DFT results

InSbO4 [I41md] was studied in r2SCAN meta-GGA, where its abs(CQ) for Sb equals 172 MHz and its highest Sb NQR frequency equals 51.2 MHz.

Within HSE06 hybrid DFT, Rb₃KC₂O₆ [P3̄m1, no. 164] is found to have a calculated smallest valence-to-conduction band separation at the same k-point of 5.14 eV and a calculated band gap including spin-orbit coupling of 5.14 eV.